Computed values

Calculations on YScAl$_2$N$_4$ (space group C2/m, no. 12) with r2SCAN yield an enthalpy of formation of -1.61 eV/atom. Calculations on LuYAl2O6 (space group R32) with SevenNet-l3i5 (machine-learned potential) yield an enthalpy of formation of -3.30 eV/atom.